Simulation summary

r²SCAN predicts that Mn replacing Si at the Σ3 (112)[1-10] symmetrical tilt grain boundary in C1 CoSi₂ (solute on the Si site 1.3 Å away from the interface plane, boundary area of 1.04 nm² per solute atom) (remark: not checked against measurements) has an energy change on moving the solute from a substitutional site in bulk CoSi₂ to the segregation site of -0.94 eV.

r²SCAN predicts that P in place of Si at the coincident-lattice interface between the Si-terminated (111) face of CoSi₂ and the N-terminated (000-1) face of wurtzite AlN (Si replaced by a solute atom 2.3 Å from the interface, coverage one solute per 1.10 nm², 9 and 13 surface cells matched, relative rotation 13.9°, AlN strained 0.7% and 0.7%) (remark: not checked against measurements; an idealized interface, with no sites tried inside the AlN) has an energy change on moving the solute from a substitutional site in bulk CoSi₂ to the segregation site of 0.06 eV.

r²SCAN gives Ru occupying an interfacial Si site in the coincidence-matched Si-terminated CoSi₂(111)/Ta-terminated WC-type TaN(0001) heterostructure (most open Si site, solute density 1/0.86 nm⁻², coincidence cell 7:12, twist 10.9°, ε(TaN) = -2.2%, -2.2%) (remark: not checked against measurements; an idealized interface, with no sites tried inside the TaN; may depend strongly on the coverage) an energy change on moving the solute from a substitutional site in bulk CoSi₂ to the segregation site of 0.59 eV.